- amorphous In-Ga-Zn oxide (In:Ga:Zn = 1:3:6), O atom (neighbours Zn at 1.86 Å (which has 4 O), Zn at 1.89 Å (4 O), Zn at 1.89 Å (4 O)), defect-free, quenched sample 7, 1 eV broadening, energy scale calibrated to ZnO's measured peak: r²SCAN with a full core hole (remark: not checked against measurements; a learned potential made the glass) peak cross-section of the O K-edge absorption (1st of 4 peaks) 0.78 Mb, peak cross-section of the O K-edge absorption (2nd of 4 peaks) 0.99 Mb, peak cross-section of the O K-edge absorption (3rd of 4 peaks) 0.49 Mb, peak cross-section of the O K-edge absorption (4th of 4 peaks) 0.45 Mb
- amorphous In-Ga-Zn oxide (In:Ga:Zn = 10:1:1), mean spectrum of 8 random O atoms, defect-free, quenched sample 5, 1 eV broadening, energy scale calibrated to ZnO's measured peak: r²SCAN with half a core hole (remark: not checked against measurements; a learned potential made the glass) peak cross-section of the O K-edge absorption (1st of 2 peaks) 1.13 Mb, peak cross-section of the O K-edge absorption (2nd of 2 peaks) 0.87 Mb
- amorphous InGaZnO4 of low density (5.53 g/cm³), O atom (neighbours Ga at 1.83 Å (which has 4 O), In at 2.14 Å (6 O), Zn at 2.15 Å (4 O), In at 2.59 Å (5 O)), defect-free, quenched sample 7, 1 eV broadening, energy scale calibrated to ZnO's measured peak: r²SCAN with half a core hole (remark: not checked against measurements; a learned potential made the glass) peak cross-section of the O K-edge absorption (1st of 3 peaks) 0.96 Mb, peak cross-section of the O K-edge absorption (2nd of 3 peaks) 1.04 Mb, peak cross-section of the O K-edge absorption (3rd of 3 peaks) 1.06 Mb
- amorphous In-Ga-Zn oxide (In:Ga:Zn = 4:2:3), O atom (of a hydroxyl; neighbours Ga at 1.89 Å (which has 5 O), Zn at 1.93 Å (4 O); H at 0.995 Å; 0.99 Å from the defect) at interstitial H (charge +1; as a hydroxyl; nearest metals Ga at 2.3 Å, Zn at 2.4 Å, Ga at 2.8 Å, In at 3.1 Å and Zn at 3.2 Å), 1 eV broadening, energy scale calibrated to ZnO's measured peak: r²SCAN with a full core hole (remark: not checked against measurements; a learned potential made the glass) peak cross-section of the O K-edge absorption (the only peak) 1.48 Mb